CuAl2Se3Cl (Cm); DFT (r2SCAN); formation energy from the elements: -0.98 eV/atom
RbLi₂InCl₆ (R3̄, #148); r2SCAN+D3(BJ)-ATM; calculated electronic band gap: 4.66 eV
AlGa3N3As (Cm); BEEF-vdW; mean atomic volume: 14.3 Å^3/atom
ordered In₀.₂₅Ga₀.₇₅TeI (P1, #1); HSE06+D3(BJ); mean atomic volume: 34.0 Å^3/atom
ordered MgIn₁.₅Ga₀.₅O₄ (R3̄m, #166); DFT (PBEsol); electron band mass: 0.25 m0
AgAl₄ (R3̄m, #166); SevenNet-l3i5 (machine-learned potential); mean atomic volume: 16.8 Å^3/atom
Hf₂Nb₅ (R3̄m, #166); hybrid DFT (HSE06); calculated electronic band gap: 0.00 eV
ilmenite-type MnNiO₃, -2% biaxial strain in the (0001) plane; r2SCAN+rVV10; magnetization M: 0.20 Bohr magnetons per atom [observed: unstrained MnNiO3 (ilmenite, R-3): saturation moment per atom = 0.14 μB (approximate, per formula unit)]